Calculations on Ga2Ti2O7 (C2/m) with HSE06 hybrid DFT yield an average nearest-neighbor distance at the 6-coordinate Ga site of 2.044 Å.
With r2SCAN meta-GGA, we obtain for Nb4Co3Ni3Ga2 (Pm) an average nearest-neighbor distance at the 6-coordinate Ga site of 2.405 Å.
Calculations on Ga4GeSe3 (P2/c) with r2SCAN meta-GGA yield an average nearest-neighbor distance at the 6-coordinate Ga site of 2.723 Å.
Calculations on Sn2BiGaSe2S3 (Cm) with DFT (PBEsol) yield an average nearest-neighbor distance at the 6-coordinate Ga site of 2.723 Å.
Calculations on CaGaF5 (C2/m) with r2SCAN meta-GGA yield an average nearest-neighbor distance at the 6-coordinate Ga site of 1.893 Å.